At the MACE-MPA-0 (machine-learned potential) level, Sr3CaO4 in P-43m shows a shear modulus (Hill average) of 18.16 GPa, a Young's modulus (Hill average) of 49.65 GPa, a highest zone-centre vibration of the computed cell of 400.7 cm⁻¹, an energy of mixing from CaO and SrO in the F-43m structure of 9.421 meV/atom, a Poisson's ratio (Hill average) of 0.367 and a longitudinal speed of sound in a polycrystal of 4.948 km/s.